We ran PBE on a (111)-cut slab of Fe$_{3}$Pt (about 9 Å thick, with Cu for the outermost Fe) and found that its work function is 4.69 eV.